First-principles data

At the r²SCAN on HSE06 geometries level, interstitial F next to interstitial H in monoclinic ZrO2 (P21/c) (charge -1, spin 1/2, about C1 symmetry, nucleus: Zr with 7 O at 2.08 to 2.27 Å, 3.24 Å from the atom with the most spin) (remark: not checked against measurements; this charge is never the stable one) shows a ⁹¹Zr nuclear quadrupole coupling constant (NQCC) of -16.0 MHz.